First-principles data

| compound | case | theory | remark | activation free energy at 80 °C (largest rise from the reactants or any earlier minimum) [kJ/mol] | decadic logarithm of the Eyring–Polanyi rate per bond in s⁻¹ at 80 °C with etchant at 1 mol dm⁻³ |
|---|---|---|---|---|---|
| aqueous oxidation of the Si-H bond of Si-H at a corner of a ten-atom cage cut from silicon and capped with H, as on a (111) face (a cluster model of silicon) by H2O2 | 1 M etchant, +3 explicit H2O, multi-step oxidation | ωB97M-V/SMD//B3LYP-D4 | this method missed its lab check; the change with temperature is unreliable | 155.8 | -10.2 |